First-principles data

PBEsol on HSE06 geometries run on wurtzite aluminum nitride, zirconium–zirconium complex (Zr_Al–Zr_Al), charge +1, spin 1/2, about Cs symmetry, nucleus: Al with 4 N at 1.86 to 1.91 Å, 3.11 Å from the atom with the most spin finished: quadrupole coupling eQVzz/h of ²⁷Al = -3.55 MHz, net spin on the atom (in its Voronoi cell) = 0.055 electrons
HSE06 hybrid DFT run on alpha-alumina [#167], carbon–zinc complex (C_O–Zn_Al), charge 0, spin 1/2, about C1 symmetry, nucleus: Al with 6 O at 1.83 to 1.98 Å, 2.89 Å from the atom with the most spin (remark: this charge is never the stable one; the sign means little, as η is near 1) finished: quadrupole coupling eQVzz/h of ²⁷Al = 3.70 MHz, field-gradient asymmetry η = 0.98